Calculated properties

## Cs4FeS2I2 (space group C2/m)
r2SCAN+rVV10 results
E_form: -1.35 eV/atom

## Mn2Si (space group P-3m1)
PBE results
E_form: -0.31 eV/atom

## NaGa3Te5 (space group P1)
HSEsol results
net magnetization: 0.00 μB/atom

## Os3Be2Si4 (space group Fddd)
r²SCAN results
net magnetization: 0.00 μB/atom

## Ba2Zn3As2O2 (space group I4/mmm)
r²SCAN results
average volume per atom: 19.2 Å³ per atom

## CaSn2Cl6 (space group Amm2)
r2SCAN+rVV10 results
E_form: -1.74 eV/atom

## ordered NiTe0.5Se1.5 (space group P21), ISPIN = 1
r²SCAN results
E_form: -0.21 eV/atom

## Sc2O2S (space group P63/mmc)
HSE06 results
theoretical bandgap: 3.20 eV

## Cu2CdHfSe4 (space group I-42m)
r²SCAN results
E_form: -0.73 eV/atom

## BiHfTaS6 (space group R3)
r²SCAN results
E_form: -1.11 eV/atom

## Li2ZnI4 (space group I-4)
r2SCANh results
theoretical minimum direct energy gap: 4.49 eV
calculated density: 3.95 g/cm³
E_hull (compound itself excluded from the hull): 6 meV/atom

## LiCoFeO3 (space group C2/m), gap: HSE06, wavelength: 589, thickness: 500
r2SCAN+U results
theoretical Kane parameter Ep for the transition across the lowest direct bandgap: 0.00 eV

## NaOH·4H2O (space group Amm2)
r2SCAN+rVV10 results
E_form: -1.14 eV/atom

## La2MgFeO6 (space group P21/c)
r2SCAN+U results
average volume per atom: 12.0 Å³ per atom

## SbB3O6 (space group C2)
r2SCAN+rVV10 results
modulus of rigidity (G): 44 GPa
Young modulus: 108 GPa

## TiCrSi (space group P4/nmm)
r²SCAN results
E_form: -0.53 eV/atom

## Mg2VF6 (space group P42/mnm)
r2SCAN+U results
remark: the magnetic order is undecided
maximum on-site magnetic moment: 2.27 μ_B
spontaneous magnetization: 0.34 T
lowest energy among non-FM spin configurations, referenced to FM: 0.0 meV per magnetic atom

## TlAsTeO6 (space group P312)
r²SCAN results
calculated density: 5.99 g/cm³
E_hull (compound itself excluded from the hull): -13 meV/atom
E_coh: 3.84 eV/atom

## GdHSe2 (space group Cmc21)
r2SCAN+rVV10 results
E_form: -1.30 eV/atom

## Eu3Cu2Zn2P4 (space group P-3m1)
r²SCAN results
calculated density: 6.49 g/cm³
E_hull (compound itself excluded from the hull): 0 meV/atom
E_coh: 3.76 eV/atom
total density of states (TDOS) at EF: 0.26 per eV per atom

## Na5NiO2(CO3) (space group Pmm2)
r²SCAN results
average volume per atom: 14.7 Å³ per atom

## FeGa2Se4 (space group P-42c)
r2SCAN+rVV10 results
maximum on-site magnetic moment: 3.31 μ_B
spontaneous magnetization: 0.00 T
lowest energy among non-FM spin configurations, referenced to FM: -27.8 meV per magnetic atom

## Ta5O7 (space group I-4m2)
r²SCAN results
E_form: -2.46 eV/atom

## Mn7O12 (space group P-1)
r2SCAN+U results
calculated density: 4.64 g/cm³
E_hull (compound itself excluded from the hull): 16 meV/atom

## Tl2SiTe3 (space group P-1)
r2SCAN with spin-orbit coupling results
r2SCAN+SOC band gap: 0.84 eV

## Na4IrO4 (space group I4/m)
r²SCAN results
average volume per atom: 13.2 Å³ per atom

## Gd3NiSi2 (space group Pnma)
r²SCAN results
theoretical bandgap: 0.00 eV

## LiCl (space group Pm-3n)
PBE results
E_form: -1.85 eV/atom
experiment: LiCl (Fm-3m): formation enthalpy -408.7 kJ/mol, or -2.1179 eV/atom (298.15 K)

## EuIF (space group Pnma)
r2SCAN+rVV10 results
theoretical minimum direct energy gap: 1.48 eV

## InTa9O24 (space group C2/c)
r²SCAN results
average volume per atom: 12.5 Å³ per atom

## CrWCl6 (space group P-31m)
r2SCAN+U results
calculated density: 3.48 g/cm³
E_hull (compound itself excluded from the hull): 40 meV/atom

## Ba3Mn2O5 (space group C2/m)
a learned potential results
E(lowest other structure from search) − E(this crystal) after MLIP-only relaxation of both: -157 meV/atom